DFT results

We ran HSE06+SOC on holes in copper tantalum fluoride CuTaF₆ (No. 148) (remark: The holes are so heavy that they may hop rather than move in bands, which the calculation assumes) and found that its absolute Seebeck coefficient S(T = 600 K) at doping level N = 1e+18 cm⁻³ is 896 μV K⁻¹, its absolute Seebeck coefficient S(T = 600 K) at doping level N = 1e+19 cm⁻³ is 697 μV K⁻¹, its absolute Seebeck coefficient S(T = 600 K) at doping level N = 1e+20 cm⁻³ is 498 μV K⁻¹ and its absolute Seebeck coefficient S(T = 600 K) at doping level N = 1e+21 cm⁻³ is 299 μV K⁻¹.
When electrons in S1 Sc2 Si1 (No. 166) is calculated with r2SCAN+SOC (remark: The undoped crystal's own electrons and holes change the coefficient by 10 μV/K or more up to 10²¹ per cm³ at 300 K, up to 10²¹ at 600 K and up to 10²¹ at 900 K, and the second set's often at heavier doping and lower temperature too. Those values hang on the overlap, and on giving electrons and holes the same relaxation time. r2SCAN can close a real gap. HSE06 gives these bands no gap), the absolute Seebeck coefficient S(T = 600 K) at doping level N = 1e+18 cm⁻³ is -11 μV K⁻¹, the absolute Seebeck coefficient S(T = 600 K) at doping level N = 1e+19 cm⁻³ is -11 μV K⁻¹, the absolute Seebeck coefficient S(T = 600 K) at doping level N = 1e+20 cm⁻³ is -12 μV K⁻¹ and the absolute Seebeck coefficient S(T = 600 K) at doping level N = 1e+21 cm⁻³ is -14 μV K⁻¹.
We ran r2SCAN+SOC on holes in β-SnS (Cmcm) (remark: The undoped crystal's own electrons and holes change the coefficient by 10 μV/K or more up to 10¹⁸ per cm³ at 600 K and up to 10¹⁹ at 900 K, and the second set's often at heavier doping and lower temperature too. Those values hang on the gap, and on giving electrons and holes the same relaxation time. r2SCAN usually makes a gap too narrow. HSE06 gives these bands a gap of 0.55 eV) and found that its absolute Seebeck coefficient S(T = 600 K) at doping level N = 1e+18 cm⁻³ is 277 μV K⁻¹, its absolute Seebeck coefficient S(T = 600 K) at doping level N = 1e+19 cm⁻³ is 258 μV K⁻¹ and its absolute Seebeck coefficient S(T = 600 K) at doping level N = 1e+20 cm⁻³ is 122 μV K⁻¹.
When holes in C4 Na2 O8 Sn1 (No. 15) is calculated with r2SCAN+SOC, the absolute Seebeck coefficient S(T = 600 K) at doping level N = 1e+18 cm⁻³ is 776 μV K⁻¹, the absolute Seebeck coefficient S(T = 600 K) at doping level N = 1e+19 cm⁻³ is 578 μV K⁻¹, the absolute Seebeck coefficient S(T = 600 K) at doping level N = 1e+20 cm⁻³ is 379 μV K⁻¹ and the absolute Seebeck coefficient S(T = 600 K) at doping level N = 1e+21 cm⁻³ is 175 μV K⁻¹.
When holes in B1 Ba1 F2 Ga1 O3 (No. 176) is calculated with HSE06+SOC, the absolute Seebeck coefficient S(T = 600 K) at doping level N = 1e+18 cm⁻³ is 819 μV K⁻¹, the absolute Seebeck coefficient S(T = 600 K) at doping level N = 1e+19 cm⁻³ is 621 μV K⁻¹, the absolute Seebeck coefficient S(T = 600 K) at doping level N = 1e+20 cm⁻³ is 422 μV K⁻¹ and the absolute Seebeck coefficient S(T = 600 K) at doping level N = 1e+21 cm⁻³ is 223 μV K⁻¹.
When electrons in barium lanthanum titanium nitride BaLa₂TiN₄ (No. 63) is calculated with r2SCAN+SOC, the absolute Seebeck coefficient S(T = 600 K) at doping level N = 1e+18 cm⁻³ is -594 μV K⁻¹, the absolute Seebeck coefficient S(T = 600 K) at doping level N = 1e+19 cm⁻³ is -398 μV K⁻¹, the absolute Seebeck coefficient S(T = 600 K) at doping level N = 1e+20 cm⁻³ is -215 μV K⁻¹ and the absolute Seebeck coefficient S(T = 600 K) at doping level N = 1e+21 cm⁻³ is -69 μV K⁻¹.
When electrons in B3 Ca4 Na1 O9 (No. 40) is calculated with r2SCAN+SOC, the absolute Seebeck coefficient S(T = 600 K) at doping level N = 1e+18 cm⁻³ is -513 μV K⁻¹, the absolute Seebeck coefficient S(T = 600 K) at doping level N = 1e+19 cm⁻³ is -317 μV K⁻¹ and the absolute Seebeck coefficient S(T = 600 K) at doping level N = 1e+20 cm⁻³ is -140 μV K⁻¹.
We ran HSE06+SOC on holes in As2 O6 Sr1 (No. 193) and found that its absolute Seebeck coefficient S(T = 600 K) at doping level N = 1e+18 cm⁻³ is 877 μV K⁻¹, its absolute Seebeck coefficient S(T = 600 K) at doping level N = 1e+19 cm⁻³ is 679 μV K⁻¹, its absolute Seebeck coefficient S(T = 600 K) at doping level N = 1e+20 cm⁻³ is 480 μV K⁻¹ and its absolute Seebeck coefficient S(T = 600 K) at doping level N = 1e+21 cm⁻³ is 285 μV K⁻¹.
When holes in Tl2PdSe2 (Pbam) is calculated with r2SCAN+SOC (remark: The undoped crystal's own electrons and holes change the coefficient by 10 μV/K or more up to 10²⁰ per cm³ at 300 K, up to 10²⁰ at 600 K and up to 10²¹ at 900 K, and the second set's often at heavier doping and lower temperature too. Those values, of which some even have their sign reversed, hang on the overlap, and on giving electrons and holes the same relaxation time. r2SCAN can close a real gap. HSE06 gives these bands a gap of 0.11 eV), the absolute Seebeck coefficient S(T = 600 K) at doping level N = 1e+18 cm⁻³ is -61 μV K⁻¹, the absolute Seebeck coefficient S(T = 600 K) at doping level N = 1e+19 cm⁻³ is -58 μV K⁻¹, the absolute Seebeck coefficient S(T = 600 K) at doping level N = 1e+20 cm⁻³ is -32 μV K⁻¹ and the absolute Seebeck coefficient S(T = 600 K) at doping level N = 1e+21 cm⁻³ is 63 μV K⁻¹.
We ran r2SCAN+SOC on electrons in luzonite (Cu₃AsS₄) (remark: The undoped crystal's own electrons and holes change the coefficient by 10 μV/K or more up to 10¹⁹ per cm³ at 300 K, up to 10²⁰ at 600 K and up to 10²⁰ at 900 K, and the second set's often at heavier doping and lower temperature too. Those values, of which some even have their sign reversed, hang on the overlap, and on giving electrons and holes the same relaxation time. r2SCAN can close a real gap. HSE06 gives these bands a gap of 0.72 eV) and found that its absolute Seebeck coefficient S(T = 600 K) at doping level N = 1e+18 cm⁻³ is 36 μV K⁻¹, its absolute Seebeck coefficient S(T = 600 K) at doping level N = 1e+19 cm⁻³ is 25 μV K⁻¹, its absolute Seebeck coefficient S(T = 600 K) at doping level N = 1e+20 cm⁻³ is -59 μV K⁻¹ and its absolute Seebeck coefficient S(T = 600 K) at doping level N = 1e+21 cm⁻³ is -64 μV K⁻¹.
We ran r2SCAN+SOC on electrons in yttrium magnesium copper phosphide YMgCuP₂ (No. 156) (remark: The undoped crystal's own electrons and holes change the coefficient by 10 μV/K or more up to 10¹⁹ per cm³ at 600 K and up to 10²⁰ at 900 K, and the second set's often at heavier doping and lower temperature too. Those values, of which some even have their sign reversed, hang on the gap, and on giving electrons and holes the same relaxation time. r2SCAN usually makes a gap too narrow. HSE06 gives these bands a gap of 0.77 eV) and found that its absolute Seebeck coefficient S(T = 600 K) at doping level N = 1e+18 cm⁻³ is -91 μV K⁻¹, its absolute Seebeck coefficient S(T = 600 K) at doping level N = 1e+19 cm⁻³ is -386 μV K⁻¹, its absolute Seebeck coefficient S(T = 600 K) at doping level N = 1e+20 cm⁻³ is -232 μV K⁻¹ and its absolute Seebeck coefficient S(T = 600 K) at doping level N = 1e+21 cm⁻³ is -95 μV K⁻¹.
When holes in gallium orthovanadate (No. 82) is calculated with r2SCAN+SOC (remark: The holes are so heavy that they may hop rather than move in bands, which the calculation assumes), the absolute Seebeck coefficient S(T = 600 K) at doping level N = 1e+18 cm⁻³ is 890 μV K⁻¹, the absolute Seebeck coefficient S(T = 600 K) at doping level N = 1e+19 cm⁻³ is 692 μV K⁻¹, the absolute Seebeck coefficient S(T = 600 K) at doping level N = 1e+20 cm⁻³ is 494 μV K⁻¹ and the absolute Seebeck coefficient S(T = 600 K) at doping level N = 1e+21 cm⁻³ is 294 μV K⁻¹.
We ran r2SCAN+SOC on electrons in BiInSe2 (C2/m) (remark: The undoped crystal's own electrons and holes change the coefficient by 10 μV/K or more up to 10²⁰ per cm³ at 300 K, up to 10²⁰ at 600 K and up to 10²⁰ at 900 K, and the second set's often at heavier doping and lower temperature too. Those values, of which some even have their sign reversed, hang on the overlap, and on giving electrons and holes the same relaxation time. r2SCAN can close a real gap. HSE06 gives these bands no gap) and found that its absolute Seebeck coefficient S(T = 600 K) at doping level N = 1e+18 cm⁻³ is 28 μV K⁻¹, its absolute Seebeck coefficient S(T = 600 K) at doping level N = 1e+19 cm⁻³ is 26 μV K⁻¹, its absolute Seebeck coefficient S(T = 600 K) at doping level N = 1e+20 cm⁻³ is 4 μV K⁻¹ and its absolute Seebeck coefficient S(T = 600 K) at doping level N = 1e+21 cm⁻³ is -35 μV K⁻¹.
When electrons in beryllium aluminum boride BeAlB (No. 216) is calculated with HSE06+SOC, the absolute Seebeck coefficient S(T = 600 K) at doping level N = 1e+18 cm⁻³ is -19 μV K⁻¹, the absolute Seebeck coefficient S(T = 600 K) at doping level N = 1e+19 cm⁻³ is -184 μV K⁻¹, the absolute Seebeck coefficient S(T = 600 K) at doping level N = 1e+20 cm⁻³ is -146 μV K⁻¹ and the absolute Seebeck coefficient S(T = 600 K) at doping level N = 1e+21 cm⁻³ is -46 μV K⁻¹.
We ran r2SCAN+SOC on electrons in Ba6 F1 Ge2 N1 (No. 14) (remark: The undoped crystal's own electrons and holes change the coefficient by 10 μV/K or more up to 10¹⁸ per cm³ at 600 K and up to 10¹⁹ at 900 K, and the second set's often at heavier doping and lower temperature too. Those values hang on the gap, and on giving electrons and holes the same relaxation time. r2SCAN usually makes a gap too narrow. HSE06 gives these bands a gap of 0.78 eV) and found that its absolute Seebeck coefficient S(T = 600 K) at doping level N = 1e+18 cm⁻³ is -464 μV K⁻¹, its absolute Seebeck coefficient S(T = 600 K) at doping level N = 1e+19 cm⁻³ is -356 μV K⁻¹, its absolute Seebeck coefficient S(T = 600 K) at doping level N = 1e+20 cm⁻³ is -181 μV K⁻¹ and its absolute Seebeck coefficient S(T = 600 K) at doping level N = 1e+21 cm⁻³ is -84 μV K⁻¹.
We ran r2SCAN+SOC on electrons in C2A (No. 69) and found that its absolute Seebeck coefficient S(T = 600 K) at doping level N = 1e+18 cm⁻³ is -490 μV K⁻¹, its absolute Seebeck coefficient S(T = 600 K) at doping level N = 1e+19 cm⁻³ is -294 μV K⁻¹ and its absolute Seebeck coefficient S(T = 600 K) at doping level N = 1e+20 cm⁻³ is -122 μV K⁻¹.